Calculated properties

When InB5N3P3 in P3m1 is calculated with r²SCAN+D3(BJ) (remark: doubtful: the k-mesh, or the interpolation on it, may be too coarse), the near-Fermi-level density of states (DOS, window half-width ≈ 0.4 eV) is 0.090 states/eV per atom.